Q: What does DFT-r2SCAN give for ZnO (hexagonal, P63mc) with 6.25% B occupancy on the Zn site (2.6×10²¹ cm⁻³) (periodic neutral impurities, r2SCAN lattice of the undoped host, spin-orbit coupling neglected) (remark: not checked against measurements)?
A: The doping shift ΔEv of the lowest-energy component of the split VB edge is -0.611 eV, the spectral weight of the lowest VBM-derived level is 8 %, the doping-induced shift of the second-lowest VBM-derived level is -0.064 eV and the spectral weight of the second-lowest sublevel of the split valence band edge is 70 %.

Task: estimate the DFT-r2SCAN result for hexagonal SiC (4H, P6₃mc) with 3.0×10²¹ Ga atoms/cm³ occupying 6.25% of the C positions (neutral dopant in a periodic supercell, hexagonal site with 4 Si neighbors, undoped r2SCAN lattice parameters, 3m site symmetry, without SOC) (remark: not checked against measurements; another form is close in energy, and other methods may prefer it; the valence band edge is ill-defined).
Answer: shift of the lowest majority-spin VBM-derived level upon doping -0.275 eV, spectral weight of the lowest level of the split valence band edge (majority spin) 69 %, doping-induced valence-band-edge shift ΔEv for the second-lowest split component (majority spin) 2.342 eV and spectral weight of the second-lowest VBM-derived level (majority spin) 20 %

Task: estimate the TASK on r2SCAN geometries result for the 3C polytype of SiC (F-43m) in which gallium substitutes for 1.56% of the silicon atoms (7.6×10²⁰ dopants per cm³) (periodic neutral impurities, r2SCAN lattice of the undoped host, spin-orbit coupling neglected) (remark: not checked against measurements).
Answer: doping shift ΔEv of the lowest-energy component of the split VB edge -0.325 eV, spectral weight of the lowest VBM-derived level 16 %, doping-induced shift of the second-lowest VBM-derived level 0.108 eV and spectral weight of the second-lowest sublevel of the split valence band edge 83 %

Q: What does LAK on r2SCAN geometries give for SiGe:In (F-43m, N_In = 3.7×10²⁰ cm⁻³, 1.56% of Ge sites) (neutral dopants arranged periodically in an ordered alloy, fixed undoped r2SCAN cell, without spin-orbit interaction) (remark: not checked against measurements)?
A: The doping shift ΔEv of the lowest-energy component of the split VB edge is -0.462 eV, the spectral weight of the lowest VBM-derived level is 12 %, the doping-induced shift of the second-lowest VBM-derived level is 0.116 eV and the spectral weight of the second-lowest sublevel of the split valence band edge is 87 %.

Q: What does HSE06 on r2SCAN geometries give for diamond (Fd-3m structure) in which nitrogen substitutes for 0.781% of the carbon atoms (1.4×10²¹ impurities per cubic centimeter) (neutral dopant in a 3m configuration, repeated periodically, cell clamped at the dopant-free r2SCAN lattice, SO coupling ignored) (remark: not checked against measurements)?
A: The dopant-induced shift ΔE of the lowest-lying sublevel of the minority-spin valence-band edge is -0.047 eV, the VBM spectral weight in the lowest of its split levels (minority spin) is 66 %, the shift of the second-lowest minority-spin VBM-derived level upon doping is 0.110 eV and the minority-spin spectral weight carried by the second-lowest level arising from the splitting of the valence band maximum (VBM) is 31 %.

Task: estimate the LAK on r2SCAN geometries result for Sn-substituted 4H-SiC (P63mc, dopant concentration 7.6×10²⁰ cm⁻³, 1.56% of C positions) (neutral dopant in a periodic supercell, hexagonal site with 4 Si neighbors, undoped r2SCAN lattice parameters, 3m site symmetry, without SOC) (remark: not checked against measurements; another form is close in energy, and other methods may prefer it).
Answer: doping shift ΔEv of the lowest-energy component of the split VB edge -0.140 eV, spectral weight of the lowest VBM-derived level 80 %, doping-induced shift of the second-lowest VBM-derived level 1.024 eV and spectral weight of the second-lowest sublevel of the split valence band edge 15 %

Q: What does TASK on r2SCAN geometries give for GaN (hexagonal, P63mc) with 6.25% Se occupancy on the N site (2.7×10²¹ cm⁻³) (periodic neutral impurities, r2SCAN lattice of the undoped host, spin-orbit coupling neglected) (remark: not checked against measurements; its carriers are neither clearly free nor bound)?
A: The doping shift ΔEv of the lowest-energy component of the split VB edge is -0.371 eV, the spectral weight of the lowest VBM-derived level is 34 %, the doping-induced shift of the second-lowest VBM-derived level is 0.254 eV and the spectral weight of the second-lowest sublevel of the split valence band edge is 60 %.

Q: What does TASK on r2SCAN geometries give for 4H-SiC (P63mc) with In on 6.25% of the C sites (3.0×10²¹ cm⁻³) (periodic array of neutral dopants, site beside 4 Si (hexagonal), at the undoped r2SCAN lattice, site symmetry 3m, no spin-orbit coupling) (remark: not checked against measurements; another form is close in energy, and other methods may prefer it)?
A: The shift of the lowest majority-spin VBM-derived level upon doping is -0.308 eV, the spectral weight of the lowest level of the split valence band edge (majority spin) is 71 %, the doping-induced valence-band-edge shift ΔEv for the second-lowest split component (majority spin) is 3.924 eV and the spectral weight of the second-lowest VBM-derived level (majority spin) is 10 %.